double perovskite La2MgGeO6 by HSE => calculated Eg (direct) 6.10 eV
V2Mn3Fe4Al3 (P-3m1) by r²SCAN => E_form -0.18 eV per atom
Ti2CN (P4/mmm), no spin by r²SCAN => E_form -1.50 eV per atom
olivine lithium magnesium orthophosphate by r²SCAN => D_calc 3.01 g/cm^3, ΔE vs. competing phases -19 meV per atom, cohesive energy (E_coh) 5.35 eV per atom
RbCuF3 (rubidium copper trifluoride) (C2221) by r²SCAN => D_calc 4.57 g/cm^3, ΔE vs. competing phases 23 meV per atom, cohesive energy (E_coh) 3.81 eV per atom
Li2S (P63/mmc) by HSE => net magnetic moment μ 0.00 μ_B/atom
ordered Rb0.5Li2.5As (R-3m) by r²SCAN => net magnetic moment μ 0.00 μ_B/atom
HfIrB (Pnma) by r²SCAN => D_calc 15.73 g/cm^3, ΔE vs. competing phases 162 meV per atom, cohesive energy (E_coh) 7.41 eV per atom, DOS at EF 0.35 per eV per atom
CsFeF4 (P4/mmm) by GGA-PBE => net magnetic moment μ 0.00 μ_B/atom
ScTiBe4 (F-43m) by GGA-PBE => modulus of elasticity in shear 78 GPa, E-modulus 187 GPa
CaNi(CN)2 (Cm) by r2SCAN+rVV10 => cell volume per atom 13.8 Å3/atom
Ca12Ni2Pb3 (I4/mmm) by r²SCAN => E_form -0.35 eV per atom
(NS2)(AsF6) (dithionitronium hexafluoroarsenate) (C2/m) by r2SCAN+D4 => E_form -1.53 eV per atom; vs measured: (NS2)(AsF6) (phase not stated): formation enthalpy -1413.8 kJ/mol (298 K, fluorine reaction calorimetry)
ScPS4 (P-1) by r2SCAN+rVV10 => E_form -1.09 eV per atom
ordered PBr0.5Cl3.5 (Cm) by r2SCAN+D4 => cell volume per atom 29.7 Å3/atom
triclinic sodium trifluorocuprate by r²SCAN => D_calc 4.08 g/cm^3
Rh5Be4Ge (Cmmm) by r²SCAN => cell volume per atom 11.3 Å3/atom
LiLa2NbO6 (R-3) by derived from G0W0 with the Bethe-Salpeter equation (from r2SCAN) => calculated abs(Eg,opt − 5.2 eV) 0.36 eV
KEuGe2O6 (P4/mmm) by r²SCAN (remark: the magnetic order is undecided) => net magnetic moment μ 0.60 μ_B/atom
LaNiC2 (lanthanum nickel dicarbide) (I41md) by r²SCAN => maximum on-site magnetic moment 0.33 Bohr magnetons, magnetic polarization J 0.11 T, abs(P(EF)) 54 %, energy gain of the FM state over the most stable alternative spin configuration 5 meV per magnetic atom
ZrRh3B (Pm-3m) by r²SCAN => net magnetic moment μ 0.00 μ_B/atom
BaAs (Pnma) by GGA-PBE => E_form -0.90 eV per atom
ordered Ba0.5Sr0.5I2 (P2/m) by DD-r2SCANH with spin-orbit coupling => calculated electronic band gap 5.69 eV
Np2In5Sn (Pbam) by r²SCAN => cell volume per atom 25.3 Å3/atom